monoclinic Au₃Ag₅ (Pm) by SevenNet-l3i5 (machine-learned potential) → incompressibility 110 GPa